Computed values

Formula & Symmetry & Method & Transverse speed of sound in a polycrystal [km/s] & Elastic Debye temperature [K] \\
\hline
Co3CuAl & P2/m & EAM (force field) & 2.463 & 357.9 \\
Si5Ge3N16 & P-1 & PET-OMat-S (machine-learned potential) & 7.608 & 1242 \\